First-principles data

formula	symmetry	system	theory	remark	formation energy E_f [eV]
MgSnO2	Pm	neutral Mg-on-Sn antisite (site 1 of 3), 24-atom cell, from the pure elements	LDA	-	-1.9
ReTa	Cmmm	neutral Re-site vacancy, 32-site supercell, μ_Re at the Re-rich limit	PET-OMAD-S (machine-learned potential)	-	2.9
Al4NiCoRu2	R-3m	neutral Ni antisite on the Al site (14-fold site), 32-atom simulation cell, with respect to the elemental phases	PET-OMat-S (machine-learned potential)	-	2.0
Al4GaInP6	C222	neutral Li interstitial, 24-atom simulation cell, with respect to the elemental phases	rSCAN	doubtful: it includes the strain energy of another functional's geometry	0.6
CuAl	R-3m	neutral Cu antisite on the Al site, 32-site supercell, μ_Al at the Al-rich limit	GGA-PBE	-	0.3
Ge2Si	P3m1	neutral Si-site vacancy (site 2 of 2), 24-site supercell, μ_Ge at the Ge-rich limit	GGA-PBE	-	2.2
Ru2HgSi	P4/mmm	neutral Ru vacancy, 32-atom cell, from the pure elements	PET-OMat-S (machine-learned potential)	-	0.5
GeSiO4	P21/c	neutral Ge-site vacancy, 36-atom simulation cell, with respect to the elemental phases	GGA-PBEsol	-	11.2